LaHf2Pd9 (space group P4/mmm, #123), neutral missing palladium atom (site 3 of 4), 24-atom supercell, referenced to the pure elements by MACE-MPA-0 (machine-learned potential) => formation enthalpy 2.4 eV